Simulation summary

Fe3MnB2 (Fmm2) by GGA-PBEsol -> ΔE_f -0.39 eV/atom
YZrB4 (P6/mmm), (1+1) SL by HSE12s -> cell volume per atom 11.0 Å³ per atom
PtS2Cl2 (C2/m) by PET-MAD-S 1.6+D3(BJ) (machine-learned potential) -> cell volume per atom 20.7 Å³ per atom
BaBi (P-6m2) by LDA (remark: doubtful: it includes the strain energy of another functional's geometry) -> ΔE_f -0.87 eV/atom